Computed values

Crystal	Symmetry	Method	Remark	Energy of mixing from Ra2ScSbO6 and Ca2ScSbO6 in the Fm-3m structure [meV/atom]
RaCaScSbO6	F-43m, cubic	r2SCAN	doubtful: the cell and its end members may not have kept one structure	25.34